Computed values

| compound | symmetry | case | method | remark | ionization energy [eV] | lab value |
|---|---|---|---|---|---|---|
| RaF2 | Fm-3m | (311)-oriented surface, 9.5-Å-thick slab | mBEEF | - | 6.44 | - |
| TlI3 | Pnma | (001) surface, 9.6 Å film | PBEsol | - | 6.11 | - |
| CdBr2 | - | Zn_Cd defect in a sheet, substituted fraction x = 1/12 | r2SCAN+rVV10 | - | 7.56 | - |
| SnGeO4 | I4_1md | (100)-oriented surface, 9.8-Å-thick slab | PBEsol | doubtful: the cell isn't fully relaxed | 7.12 | - |
| ZnSe | Pmmn | (100)-oriented surface, 8.0-Å-thick slab | HSE06 | - | 6.48 | ZnSe (F-43m): ionisation energy 6.7 eV (approximate) |
| La2Ti2O7 | C2/m | (110)-oriented surface, 17.3-Å-thick slab | PBEsol | - | 6.20 | - |
| HgZn2S3 | - | (11-20) film, about 8 Å thick (on the ordered crystal's own axes) | HSEsol | - | 6.56 | - |
| BSe | - | V_Se^{0} defect in a sheet, 36-atom supercell | HSEsol | - | 4.76 | - |
| ilmenite-type MgGeO3 | R-3 | (10-11)-oriented surface, 8.2-Å-thick slab | vdW-DF-cx | - | 5.97 | - |
| Rb2KTcO4 | I-4 | (100)-oriented surface, 9.5-Å-thick slab | PBEsol | - | 2.87 | - |
| HfTiPt2Se8 | - | Nb_Pt defect (site 1 of 2) in a sheet, substituted fraction x = 1/4 | PBEsol | - | 5.02 | - |
| La2SnO5 | Pbam | (010) surface, 9.7 Å film | optB86b-vdW | - | 4.66 | - |
| Cd2ZnWO6 | P2_1/c | (010)-oriented surface, 5.5-Å-thick slab | r2SCAN | - | 6.59 | - |
| Sr4CaO5 | I4/m | (001)-oriented surface, 10.1-Å-thick slab | WC | - | 3.12 | - |
| Mg2GeO4 | Fddd | (001)-oriented surface, 13.5-Å-thick slab | HSE06 | - | 7.81 | - |
| MgCd2ZnSe4 | P3m1 | (11-20)-oriented surface, 10.5-Å-thick slab | PBEsol | - | 5.85 | - |
| Hf4ZrSe10 | C2/m | ultrathin sheet, 2 ML | HISS | - | 6.42 | - |
| WMo4S4Se6 | - | ultrathin sheet | optB86b-vdW | doubtful | 5.79 | - |
| RbLiBr2 | P4/nmm | (100)-oriented surface, 10.0-Å-thick slab | WC | - | 6.24 | - |
| scheelite-type CaMoO4 | I4_1/a | (001)-oriented surface, 8.5-Å-thick slab | LDA | - | 7.75 | - |
| Bi3InTe6 | Cmc21 | (010) surface, 7.6 Å film | revTPSS | - | 5.14 | - |
| CaCu2GeS4 | I-42m | (100) surface, 14.5 Å film | SG4 | - | 4.88 | - |
| Cs4RuO4 | - | (010) thin film, around 13 Å in thickness, indices relative to the ordered structure's axes | HSE06 | - | 3.99 | - |
| InAlS3 | C2/m | sheet, 2 layers | rVV10 | - | 6.85 | - |